DFT results

(La,Ti):Hf₀.₅Zr₀.₅O₂, tetragonal P42/nmc, 12.5% La plus 6.25% Ti cation-site substitution with compensating vacancies on 3.12% of O sites, 0 GPa, Hf₁₃Zr₁₃La₄Ti₂O₆₂ quasirandom supercell, single configuration; DFT-LDA (remark: the same calculation in r2SCAN+rVV10 missed its lab check; the tetragonal cell is distorted, and is tetragonal only on average); E − E_Pca2_1: -40.4 meV per formula unit